- monoclinic Zn2MnWS6 (space group C2/m): r2SCAN+rVV10 E_f -0.64 eV atom⁻¹
- Ga2HfTaN5 (space group Pm): r2SCAN density ρ 9.05 g/cm³, formation energy with respect to competing phases 91 meV per atom, cohesive energy per atom 5.94 eV atom⁻¹
- TiVN2 (space group P63/mmc): r2SCAN density ρ 5.71 g/cm³, cohesive energy per atom 6.33 eV atom⁻¹, total DOS at the Fermi energy 0.394 per eV per atom
- rhombohedral LaNi6Cr7O18 (space group R-3): HSE06 Young's modulus E from the HSE06 hybrid functional 251 GPa, elastic shear modulus μ at the HSE06 level 98 GPa, bulk modulus B 187 GPa